* trigonal Hg2 S1 Sn1 Te2 (#164): LDA density of states N(E) averaged over approximately E_F ± 0.2 eV 0.299 states/eV per atom